First-principles data

compound, symmetry, method, bulk modulus B [GPa]
orthorhombic Ba2Hf2SiCl5, Immm, PET-OMAD-S (machine-learned potential), 39